| compound | symmetry | method | average volume per atom [A^3/atom] |
|---|---|---|---|
| MgHgS2 | Pmc21 | r2SCAN | 24 |
| monoclinic Cu-Al compound CuAl3 | P2/c | PBEsol | 15 |